DFT results

Q: What does PET-OMAD-S (machine-learned potential) give for ZnWN2 (P63/mmc)?
A: The bulk elastic modulus is 273 GPa.